DFT results

amorphous oxide with a metal composition of In:Ga:Zn = 1:1:2, O atom (bonded to 1 In, 1 Ga and 2 Zn; to 1 In, 1 Ga and 1 Zn without the defect; 2.58 Å from the defect) at an O vacancy holding one H (charge -1; as H on metal; the missing O was bonded to 1 Ga and 2 Zn; nearest metals Zn at 1.6 Å, Ga at 1.7 Å, Zn at 2.1 Å, Zn at 3.2 Å and Ga at 3.3 Å) by LAK on r²SCAN geometries (remark: such values missed their lab check; a learned potential made the glass; it may ionize in a larger cell; metals trap two of the electrons, and in HSE06 such forms are almost never as stable as charge +1; the sign means little, as η is near 1) → ¹⁷O C_Q -2.96 MHz
glassy In$_2$O$_3$, O atom (bonded to 4 In; 2.88 Å from the defect) at an O vacancy (charge 0; the missing O was bonded to 4 In; nearest metals In at 1.7 Å, In at 2.2 Å, In at 2.3 Å, In at 2.6 Å and In at 3.8 Å) by r2SCAN (remark: such values missed their lab check; a learned potential made the glass; it may ionize in a larger cell; includes a lasting rearrangement of the glass) → ¹⁷O C_Q 2.12 MHz, EFG asymmetry parameter η 0.84
amorphous oxide with a metal composition of In:Ga:Zn = 3:2:1, O atom (bonded to 3 In and 1 Zn; 3.71 Å from the defect) at an O vacancy (charge +2; the missing O was bonded to 2 In, 1 Ga and 1 Zn; nearest metals In at 2.3 Å, In at 2.3 Å, Ga at 2.3 Å, Zn at 2.4 Å and Ga at 3.6 Å) by r2SCAN (remark: such values missed their lab check; a learned potential made the glass; includes a lasting rearrangement of the glass) → ¹⁷O C_Q 4.20 MHz, EFG asymmetry parameter η 0.27
amorphous InZnO_x (In/Zn = 1/2), O atom (bonded to 3 In and 1 Zn at 2.01 to 2.19 Å), quenched structure 7, no defects by r²SCAN with semicore states (remark: such values missed their lab check; a learned potential made the glass; the sign means little, as η is near 1) → ¹⁷O C_Q -1.26 MHz
amorphous GaZnO_x (Ga/Zn = 2/1), O atom (bonded to 3 Ga; 3.05 Å from the defect) at an O vacancy holding two H (charge 0; as two H on metals; the missing O was bonded to 2 Ga and 1 Zn; nearest metals Ga at 2.0 Å, Zn at 2.0 Å, Ga at 2.3 Å, Ga at 3.2 Å and Ga at 3.2 Å) by r2SCAN (remark: such values missed their lab check; a learned potential made the glass; the sign means little, as η is near 1) → ¹⁷O C_Q -4.64 MHz, EFG asymmetry parameter η 0.92
amorphous oxide with a metal composition of In:Ga:Zn = 3:1:1, O atom (bonded to 3 In and 1 Ga at 1.94 to 2.41 Å), quenched structure 8, no defects by LAK on r²SCAN geometries (remark: such values missed their lab check; a learned potential made the glass; the sign means little, as η is near 1) → ¹⁷O C_Q 1.67 MHz
amorphous oxide with a metal composition of In:Ga:Zn = 2:3:1, O atom (bonded to 1 In and 3 Ga at 1.87 to 2.29 Å), quenched structure 4, no defects by r²SCAN with semicore states (remark: such values missed their lab check; a learned potential made the glass) → ¹⁷O C_Q 2.14 MHz
amorphous InZnO_x (In/Zn = 5/1), O atom (of a hydroxyl; neighbours In at 2.24 Å (which has 6 O), In at 2.37 Å (6 O), In at 2.46 Å (6 O); H at 0.971 Å; 0.97 Å from the defect) at interstitial H (charge +1; as a hydroxyl; nearest metals In at 2.7 Å, Zn at 2.7 Å, In at 2.8 Å, In at 2.9 Å and In at 3.2 Å) by r2SCAN (remark: such values missed their lab check; a learned potential made the glass; includes a lasting rearrangement of the glass) → ¹⁷O C_Q -6.77 MHz, EFG asymmetry parameter η 0.32
amorphous Ga-Zn oxide (Ga:Zn = 5:1), O atom (bonded to 2 Ga and 1 Zn at 1.82 to 1.94 Å), defect-free, quenched sample 3 by LAK on r²SCAN geometries (remark: such values missed their lab check; a learned potential made the glass) → ¹⁷O C_Q 4.87 MHz
amorphous oxide with a metal composition of In:Ga:Zn = 1:3:6, O atom (bonded to 1 Ga and 3 Zn; 2.67 Å from the defect) at an O vacancy with one H 2.9 Å away (charge -1; as H on metal; the missing O was bonded to 1 Ga and 2 Zn; the metals nearest to the vacant site are Ga at 1.5 Å, Zn at 1.7 Å, Zn at 1.8 Å, Zn at 2.7 Å and Ga at 3.3 Å) by LAK on r²SCAN geometries (remark: such values missed their lab check; a learned potential made the glass; metals trap two of the electrons, and in HSE06 such forms are almost never as stable as charge +1) → ¹⁷O C_Q 3.28 MHz
amorphous In-Ga oxide (In:Ga = 2:1), O atom (bonded to 2 In and 1 Ga; 3.99 Å from the defect) at an O vacancy with one H 4.1 Å away (charge -1; as H on metal; the missing O was bonded to 1 In and 2 Ga; the metals nearest to the vacant site are In at 1.6 Å, In at 1.6 Å, In at 2.9 Å, In at 3.2 Å and Ga at 3.5 Å) by LAK on r²SCAN geometries (remark: such values missed their lab check; a learned potential made the glass; metals trap two of the electrons, and in HSE06 such forms are almost never as stable as charge +1) → ¹⁷O C_Q 5.12 MHz
amorphous oxide with a metal composition of In:Ga:Zn = 2:1:3, O atom (bonded to 4 Zn; 2.84 Å from the defect) at an O vacancy holding one H (charge -1; as H on metal; the missing O was bonded to 1 In and 2 Zn; nearest metals Zn at 1.2 Å, In at 1.8 Å, Zn at 2.0 Å, Zn at 3.2 Å and Zn at 3.3 Å) by LAK on r²SCAN geometries (remark: such values missed their lab check; a learned potential made the glass; it may ionize in a larger cell; metals trap two of the electrons, and in HSE06 such forms are almost never as stable as charge +1) → ¹⁷O C_Q 1.26 MHz
amorphous GaZnO_x (Ga/Zn = 1/5), O atom (bonded to 1 Ga and 2 Zn at 1.80 to 1.91 Å), quenched structure 3, no defects by r²SCAN with semicore states (remark: such values missed their lab check; a learned potential made the glass; the sign means little, as η is near 1) → ¹⁷O C_Q -4.44 MHz
amorphous InZnO_x (In/Zn = 2/1), O atom (bonded to 3 In and 1 Zn; 2.70 Å from the defect) at an O vacancy holding two H (charge 0; as two H on metals; the missing O was bonded to 4 In; nearest metals In at 1.7 Å, In at 2.4 Å, In at 2.4 Å, In at 2.8 Å and Zn at 3.7 Å) by LAK on r²SCAN geometries (remark: such values missed their lab check; a learned potential made the glass; includes a lasting rearrangement of the glass; the sign means little, as η is near 1) → ¹⁷O C_Q -1.88 MHz
amorphous oxide with a metal composition of In:Ga:Zn = 5:1:3, O atom (bonded to 1 In and 2 Ga at 1.85 to 2.12 Å), quenched structure 5, no defects by r²SCAN with semicore states (remark: such values missed their lab check; a learned potential made the glass) → ¹⁷O C_Q 5.32 MHz
amorphous InZnO_x (In/Zn = 1/5), O atom (bonded to 4 Zn; 3.44 Å from the defect) at interstitial H (charge +1; as a hydroxyl; nearest metals Zn at 2.4 Å, Zn at 2.4 Å, Zn at 2.5 Å, Zn at 2.6 Å and Zn at 2.7 Å) by LAK on r²SCAN geometries (remark: such values missed their lab check; a learned potential made the glass; includes a lasting rearrangement of the glass) → ¹⁷O C_Q -2.08 MHz
amorphous InGaO_x (In/Ga = 1/1), O atom (bonded to 3 In; to 3 In and 1 Ga without the defect; 2.32 Å from the defect) at an O vacancy with one H 3.0 Å away (charge +1; as H on metal; the missing O was bonded to 2 In and 2 Ga; the metals nearest to the vacant site are In at 2.2 Å, Ga at 2.4 Å, Ga at 2.4 Å, In at 2.8 Å and Ga at 3.4 Å) by LAK on r²SCAN geometries (remark: such values missed their lab check; a learned potential made the glass; the sign means little, as η is near 1) → ¹⁷O C_Q 4.34 MHz
amorphous InGaO_x (In/Ga = 1/2), O atom (bonded to 1 In and 2 Ga; 2.63 Å from the defect) (the higher in coupling of 2 such) at an O vacancy holding two H (charge 0; as two H on metals; the missing O was bonded to 3 Ga; nearest metals Ga at 1.9 Å, Ga at 2.3 Å, Ga at 2.4 Å, Ga at 2.9 Å and Ga at 3.0 Å) by r2SCAN (remark: such values missed their lab check; a learned potential made the glass) → ¹⁷O C_Q 4.14 MHz, EFG asymmetry parameter η 0.36
amorphous GaZnO_x (Ga/Zn = 1/1), O atom (bonded to 2 Ga and 1 Zn; 2.83 Å from the defect) at an O vacancy holding one H (charge -1; as H on metal; the missing O was bonded to 1 Ga and 2 Zn; nearest metals Zn at 1.5 Å, Zn at 2.1 Å, Ga at 2.7 Å, Ga at 2.9 Å and Ga at 3.4 Å) by HSE06 on r²SCAN geometries (remark: such values missed their lab check; a learned potential made the glass; metals trap two of the electrons) → ¹⁷O C_Q 4.55 MHz
amorphous oxide with a metal composition of In:Ga:Zn = 10:1:1, O atom (bonded to 2 In and 1 Zn; 3.07 Å from the defect) at interstitial H (charge -1; as H on metal; nearest metals In at 1.9 Å, In at 2.2 Å, Ga at 2.9 Å, Zn at 2.9 Å and In at 3.1 Å) by r2SCAN (remark: such values missed their lab check; a learned potential made the glass; usually not the lowest form at this charge) → ¹⁷O C_Q 4.31 MHz, EFG asymmetry parameter η 0.44
amorphous GaZnO_x (Ga/Zn = 1/2), O atom (bonded to 2 Ga and 2 Zn; 2.93 Å from the defect) at an O vacancy holding two H (charge 0; as two H on metals; the missing O was bonded to 2 Ga and 1 Zn; nearest metals Zn at 1.7 Å, Ga at 2.3 Å, Ga at 2.3 Å, Zn at 3.4 Å and Ga at 3.4 Å) by HSE06 on r²SCAN geometries (remark: such values missed their lab check; a learned potential made the glass) → ¹⁷O C_Q -1.56 MHz
amorphous In-Ga-Zn oxide (In:Ga:Zn = 4:1:1), O atom (bonded to 3 In and 1 Zn; 2.65 Å from the defect) at interstitial H (charge +1; as a hydroxyl; nearest metals In at 2.7 Å, Zn at 2.7 Å, Zn at 2.8 Å, In at 2.8 Å and In at 2.9 Å) by r2SCAN (remark: such values missed their lab check; a learned potential made the glass) → ¹⁷O C_Q 3.32 MHz, EFG asymmetry parameter η 0.48
amorphous InGaO_x (In/Ga = 3/1), O atom (bonded to 1 In and 2 Ga; 3.74 Å from the defect) at interstitial H (charge +1; as a hydroxyl; nearest metals Ga at 2.2 Å, In at 2.6 Å, In at 3.0 Å, Ga at 3.1 Å and In at 3.2 Å) by HSE06 on r²SCAN geometries (remark: such values missed their lab check; a learned potential made the glass) → ¹⁷O C_Q 4.95 MHz
amorphous oxide with a metal composition of In:Ga:Zn = 5:1:6, O atom (bonded to 2 In and 2 Zn; 2.85 Å from the defect) (the higher in coupling of 2 such) at an O vacancy with one H 2.4 Å away (charge -1; as H on metal; the missing O was bonded to 1 In and 2 Zn; the metals nearest to the vacant site are Zn at 1.5 Å, Zn at 1.6 Å, In at 2.4 Å, Zn at 2.8 Å and Zn at 2.9 Å) by HSE06 on r²SCAN geometries (remark: such values missed their lab check; a learned potential made the glass; it may ionize in a larger cell; metals trap two of the electrons, and in HSE06 such forms are almost never as stable as charge +1; the sign means little, as η is near 1) → ¹⁷O C_Q 3.88 MHz